{"compound": "Cs₄KCuO₂Se", "space_group": "P4/mmm, #123", "method": "DD-r2SCANH", "computed band gap E_g [eV]": 3.1}